According to N12, a neutral gallium antisite on the arsenic site (site 1 of 4) in In<sub>4</sub>Ga<sub>3</sub>P<sub>3</sub>As<sub>4</sub> [Cm] (42-atom simulation cell, with respect to the elemental phases) (remark: doubtful: it includes the strain energy of another functional's geometry) has a defect formation enthalpy ΔH<sub>f</sub> of 2.1 eV.
At the r2SCAN meta-GGA level, Mn<sub>3</sub>Co<sub>4</sub>Ga (100) [I4/mmm] (slab thickness = 4.0 Å) shows an E<sub>surf</sub> of 2.0 J m-2.
According to DFT (PBEsol), CaRh<sub>2</sub>B<sub>2</sub> (010) [Fddd] (slab thickness = 4.6 Å) has an E<sub>surf</sub> of 1.8 J m-2.
At the HSE06+D3(BJ) level, a two-dimensional crystal of monoclinic niobium rhenium selenide Nb3ReSe8 [No. 8] (1 layer) (remark: doubtful: it includes the strain energy of another functional's geometry) shows a heat of formation of -0.7 eV atom⁻¹.
According to r2SCAN meta-GGA, ZrCoSi (010) [P2<sub>1</sub>/m] (slab thickness = 3.8 Å) has an average nearest-neighbor distance ⟨d<sub>NN</sub>⟩ of 2.373 Å, a z<sub>max</sub> − z<sub>min</sub> of the slab's atomic positions of 3.533 Å and a shortest interatomic distance of 2.273 Å.
At the DFT-LDA level, Ni<sub>2</sub>CuIn (100) [I-4m2] (slab thickness = 3.7 Å) (remark: doubtful: it includes the strain energy of another functional's geometry) shows an E<sub>surf</sub> of 1.7 J m-2.
According to DFT-LDA, CaS<sub>2</sub>O<sub>6</sub> [R3] has a V/N of 15 Å3/atom.
At the GAM level, LaPtAuAl<sub>2</sub> (100) [P4/nmm] (slab thickness = 8.7 Å) shows a density of states N(E) averaged over approximately E<sub>F</sub> ± 0.2 eV of 0.714 states/eV per atom.
According to HSE12, La<sub>2</sub>Sb (001) [Pnma] (slab thickness = 15.7 Å) has a calculated band gap of 0.0 eV. Experiment gives bulk La2Sb (I4/mmm) a band gap of 0 eV (a metal, no gap).
According to r2SCAN+D3(BJ)+SOC, Hf<sub>2</sub>CuGa (110) [Fm-3m] (slab thickness = 9.2 Å) has a density of states N(E) averaged over approximately E<sub>F</sub> ± 0.2 eV of 0.822 states/eV per atom.
At the HSE06 hybrid DFT level, the (100) surface of Ga2AsSb [Pmn21] (4.2 Å film) shows an E<sub>surf</sub> of 0.4 J m-2.
At the DFT (PBEsol) level, Al substituting for Si (site 3 of 4) in SnGeSi4N8 [Pm] (1 in 8) shows an a of 7.926 Å, a lattice parameter b of 3.033 Å, a cell parameter along the c axis of 7.971 Å, a mean dopant-site bond length (CN = 4) of 1.831 Å and a volumetric strain based on volume per atom of 1.868 %.
According to DFT (PBEsol), La<sub>3</sub>AgAu [Cmcm] has a V/N of 27 Å3/atom.
At the v2-sregTM level, V (111) [Fd-3m] (slab thickness = 9.9 Å) shows a workfunction of 4.7 eV. When V (Im-3m) is measured, the work function is 4.44 eV (contact potential).
At the r2SCAN meta-GGA level, RuCo<sub>2</sub>PtAl<sub>4</sub> [C2/m] shows an a of 5.795 Å, a lattice parameter b of 11.53 Å and a cell parameter along the c axis of 2.996 Å.
According to r2SCAN+rVV10, a bismuth-for-titanium substitution in Ag<sub>4</sub>TiTe<sub>4</sub> [I-42m] (site fraction 1/4) (remark: doubtful: it includes the strain energy of another functional's geometry) has a substitution energy E<sub>sub</sub> of 3.2 eV.
At the GAM level, an antimony-for-arsenic substitution (site 4 of 4) in Al<sub>7</sub>P<sub>3</sub>As<sub>4</sub> [P1] (site fraction 1/8) shows a substitution energy E<sub>sub</sub> of 0.8 eV.
According to MS1, CdFe<sub>2</sub>O<sub>4</sub> [I4<sub>1</sub>/amd] has a max. atomic spin moment m<sub>s</sub> of 4.095 Bohr magnetons.
According to r2SCAN meta-GGA, Pt2Ag3 [R-3m] has a density of states N(E) averaged over approximately E<sub>F</sub> ± 0.2 eV of 0.363 states/eV per atom.
According to DFT (PBEsol), NiAgAl3 [R3m] has a bulk modulus B<sub>0</sub> of 108 GPa.
According to DFT (PBEsol), a lead-for-gallium substitution in LaCu<sub>2</sub>Ga<sub>3</sub> [P6/mmm] (site fraction 1/18) has a substitution energy E<sub>sub</sub> of 1.2 eV.
At the HSE06 hybrid DFT level, a neutral H interstitial in NaAg2AlF6 [R-3] (30-atom cell, from the pure elements) (remark: doubtful: it includes the strain energy of another functional's geometry) shows a defect formation enthalpy ΔH<sub>f</sub> of 2.1 eV.
According to WC, Hf2TaAu [P4/mmm] has a density of states N(E) averaged over approximately E<sub>F</sub> ± 0.2 eV of 0.861 states/eV per atom and an average electron speed at the Fermi level of 3.995 10⁵ m/s.
At the optB88-vdW level, Ta<sub>2</sub>AlO<sub>6</sub> (001) [P4<sub>2</sub>/mnm] (slab thickness = 4.5 Å) (remark: doubtful: it includes the strain energy of another functional's geometry) shows an E<sub>surf</sub> of 2.9 J m-2.
According to HSE06 hybrid DFT, Na<sub>2</sub>GaBO<sub>4</sub> [I-4] has a hole conductivity effective mass (directional harmonic mean) of 2.472 m_e.
At the r2SCAN meta-GGA level, a neutral titanium vacancy in TiNbSn<sub>4</sub> [I4/mcm] (24-atom simulation cell, with respect to the elemental phases) shows a defect formation enthalpy ΔH<sub>f</sub> of 1.6 eV.
According to optPBE-vdW, a sheet of Sn4PtS5Se5 [Cm] (2 layers) (remark: doubtful) has a CBM depth below vacuum of 5.3 eV.
According to DFT-LDA, Sc<sub>2</sub>ZrIn (100) [I4/mmm] (slab thickness = 8.8 Å) has a workfunction of 3.7 eV.
According to DFT-LDA, Ru<sub>2</sub>Al<sub>3</sub> (110) [I4/mmm] (slab thickness = 8.7 Å) has a workfunction of 4.8 eV.
At the DSH level, a titanium-for-vanadium substitution in tetragonal LaVO<sub>4</sub> (site fraction 1/6) shows a calculated energy separation between the highest filled and lowest empty states of 0.000 eV, a net magnetic moment of the simulation cell (spin only) of 1 Bohr magnetons and a max. atomic spin moment m<sub>s</sub> of 0.241 Bohr magnetons.
At the r2SCAN meta-GGA level, the (100) surface of FrGaP [Immm] (7.7 Å film) shows a calculated lowest direct band-gap energy E<sub>dir</sub> of 0.343 eV.
According to r2SCAN meta-GGA, the (11-20) surface of Cd2Hg2SSe3 [P3m1] (4.3 Å film) has an IP of 5.9 eV.